First-principles data

Si4GeC3 [#35], Bi atom occupying a Ge lattice site (BiGe), -3% biaxial strain in the (110) plane (indexed on the ordered cell), 1 in 4
functional: DFT-PBEsol
remark: doubtful
DOS within ~0.4 eV of EF: 0.126 states/eV per atom

In2Ga3AlN6 [P3m1], O substituting for N (site 3 of 6), 1 in 24
functional: MACE-MPA-0 (machine-learned potential)
ΔE_sub: -2.1 eV

CdMgCl4 [#12]
functional: PBE0
theoretical VBM–CBM gap: 6.1 eV

Pt2SeSTe2 [P3m1]
functional: PET-OMat-S (machine-learned potential)
remark: doubtful: it includes the strain energy of another functional's geometry
PtSTe–PtSeTe mixing energy (P-3m1 endmembers as reference): 4.617 meV per atom